Simulation summary

MACE-MPA-0 (machine-learned potential) gives Sc2PtCu2 [#139] a C44 of 49.22 GPa, a Poisson's ratio νH in the Hill approximation of 0.341, a polycrystalline longitudinal sound velocity of 4.466 km s⁻¹, a transverse acoustic velocity vT in polycrystalline form of 2.193 km s⁻¹ and a θD^el of 288.3 K.